{"compound": "the reaction H2* → 2 H* on Rh(111) precovered with 2.5 (EtCp) per nm²", "system": "1.57 nm² cell", "method": "optB88-vdW//rev-vdW-DF2", "remark": "the same calculation in rev-vdW-DF2 missed its lab check on clean surfaces' barriers", "activation barrier for the back reaction starting from separately adsorbed products [eV]": 0.74, "transition-state energy referenced to the vapour-phase reactant [eV]": 0.06}
{"compound": "H-H bond scission in adsorbed H₂ to give 2 H* on Mo(321) precovered by 10.8 O nm⁻²", "system": "surface cell area 1.11 nm²", "method": "rev-vdW-DF2", "remark": "this method missed its lab check on clean surfaces' barriers", "activation barrier for the back reaction starting from separately adsorbed products [eV]": 1.24, "transition-state energy referenced to the vapour-phase reactant [eV]": -0.33, "ETS(covered) − ETS(clean), both relative to the gas phase [eV]": 0.08}
{"compound": "the reaction RuF* → Ru* + F* on Ru(0001) precovered with 9.8 NH per nm²", "system": "1.02 nm² cell", "method": "RPBE//rev-vdW-DF2", "remark": "the layer rearranges into a higher form than its reference, and a lower one may exist; the barrier may be too high, as the path starts above the reactants' lowest state", "activation barrier for the back reaction starting from separately adsorbed products [eV]": 0.77}
{"compound": "H-H bond scission in adsorbed H₂ to give 2 H* on Ir(111) precovered by 16.5 Si nm⁻²", "system": "surface cell area 1.03 nm²", "method": "rev-vdW-DF2", "remark": "this method missed its lab check on clean surfaces' barriers; the layer has a lower arrangement that the search missed; the layer is metastable", "activation barrier for the back reaction starting from separately adsorbed products [eV]": 1.81, "transition-state energy referenced to the vapour-phase reactant [eV]": 0.63}
{"compound": "reaction H2* → 2 H* on Ni/Si-terminated NiSi(111) precovered with 5.2 H per nm²", "system": "surface cell area 1.16 nm²", "method": "RPBE//rev-vdW-DF2", "remark": "the layer rearranges into a higher form than its reference, and a lower one may exist; the search may have missed a lower arrangement of the layer", "activation barrier for the back reaction starting from separately adsorbed products [eV]": 0.53, "transition-state energy referenced to the vapour-phase reactant [eV]": 0.74}
{"compound": "the reaction Si2H6* → 2 SiH3* on Si-terminated C54-TiSi2(111) precovered with 4.4 CH3CH(CH3)O per nm²", "system": "1.36 nm² cell", "method": "rev-vdW-DF2", "remark": "this method missed its lab check on clean surfaces' barriers; the surface itself rearranges; an adsorbed state may be short-lived; the layer has a lower arrangement that the search missed; counts from the reactant's rearranged layer; the top may be too high, as its layer is in a higher form than the reactant's; the search may have missed a lower arrangement of the layer; only an estimate, as no saddle converged", "activation barrier for the back reaction starting from separately adsorbed products [eV]": 0.54}
{"compound": "reaction SiH4* → SiH3* + H* on Si-terminated tetragonal MoSi2(112) precovered with 4.0 N(CH3)2 per nm²", "system": "surface cell area 1.24 nm²", "method": "optB88-vdW//rev-vdW-DF2", "remark": "the same calculation in rev-vdW-DF2 missed its lab check on clean surfaces' barriers; an adsorbed state may be short-lived; the saddle has no imaginary mode on a rigid slab", "activation barrier for the back reaction starting from separately adsorbed products [eV]": 1.44}
{"compound": "the reaction Ni(CH2CHCH2)(Cp)* → Ni(cyclo[CCHCHCHCH])(CH2CHCH2)* + H* on Al/Ni-terminated NiAl(110) precovered with 3.2 I per nm²", "system": "0.94 nm² cell", "method": "optB88-vdW//rev-vdW-DF2", "remark": "the same calculation in rev-vdW-DF2 missed its lab check on clean surfaces' barriers; the layer rearranges into a higher form than its reference, and a lower one may exist", "activation barrier for the back reaction starting from separately adsorbed products [eV]": 1.33}
{"compound": "reaction O2* → 2 O* on Ru/Si-terminated CsCl-type RuSi(110) precovered with 13.4 O per nm²", "system": "surface cell area 0.97 nm²", "method": "RPBE//rev-vdW-DF2", "remark": "the surface itself rearranges; the layer rearranges into a lower form than its reference; the layer has a lower arrangement that the search missed; the layer rearranges into a higher form than its reference, and a lower one may exist; may include a further rebuilding of the surface; the path may rise further; only an estimate, as no saddle converged", "activation barrier for the back reaction starting from separately adsorbed products [eV]": 2.89}
{"compound": "the reaction Co(Cp)* → Co(cyclo[CCHCHCHCH])* + H* on Co/Si-terminated CoSi(100) precovered with 13.7 Si per nm²", "system": "1.17 nm² cell", "method": "rev-vdW-DF2", "remark": "this method missed its lab check on clean surfaces' barriers; the surface itself rearranges", "activation barrier for the back reaction starting from separately adsorbed products [eV]": 2.04, "ETS(covered) − ETS(clean), both relative to the gas phase [eV]": 1.06}
{"compound": "the reaction Al(CH3)* → Al* + CH3* on Al/Sc-terminated Al3Sc(111) precovered with 9.5 C per nm²", "system": "1.16 nm² cell", "method": "r2SCAN+rVV10//rev-vdW-DF2", "remark": "the same calculation in rev-vdW-DF2 missed its lab check on clean surfaces' barriers; the surface itself rearranges; the layer rearranges into a lower form than its reference; an adsorbed state may be short-lived; the layer has a lower arrangement that the search missed; the barrier may be far too high, as the path may not begin at the reactant's lowest pose; may include a further rebuilding of the surface; the products may have a lower form, or attract; the top lies below the separated reactants or products", "activation barrier for the back reaction starting from separately adsorbed products [eV]": -0.32}
{"compound": "reaction H2* + Cl* → HCl* + H* on Al-terminated θ-CuAl2(001) precovered with 9.6 Cl per nm²", "system": "surface cell area 1.46 nm²", "method": "optB88-vdW//rev-vdW-DF2", "remark": "the same calculation in rev-vdW-DF2 missed its lab check on clean surfaces' barriers; the surface itself rearranges; the layer has a lower arrangement that the search missed; the barrier may be too high, as the path starts above the reactants' lowest state; may include a further rebuilding of the surface", "activation barrier for the back reaction starting from separately adsorbed products [eV]": 0.92}
{"compound": "reaction HCl* → Cl* + H* on Si-terminated CoSi2(111) precovered with 5.4 SiCl per nm²", "system": "surface cell area 1.12 nm²", "method": "RPBE//rev-vdW-DF2", "activation barrier for the back reaction starting from separately adsorbed products [eV]": 0.80, "transition-state energy referenced to the vapour-phase reactant [eV]": 0.48, "ETS(covered) − ETS(clean), both relative to the gas phase [eV]": 0.11}